{"formula": "δ-Ni5Ga3", "case": "+2% uniaxial strain along [001], other dimensions held", "xc": "PET-OMAD-S (machine-learned potential)", "strain energy Es [meV atom⁻¹]": 3.459, "σ_uniaxial (tensile > 0) [GPa]": 4.915}
{"formula": "CaBaHfZrO6", "sg": "No. 6", "case": "+2% uniaxial strain along [100]", "xc": "DFT (PBEsol)", "strain energy Es [meV atom⁻¹]": 2.794, "σ_uniaxial (tensile > 0) [GPa]": 3.374}